At the CCSD(T)//ωB97X-D3(BJ) level, gas-phase negative ion formation via e⁻ + BF2Br → BF2 + Br⁻ (remark: not checked against measurements) shows a 0 K thermochemical threshold energy of 1.11 eV.
According to B2GP-PLYP-D3(BJ)//ωB97X-D3(BJ), the Sn(SH)2⁻ + SH channel of dissociative attachment to Sn(SH)3 in the gas phase (remark: not checked against measurements) has a 0 K thermochemical threshold energy of 0.08 eV.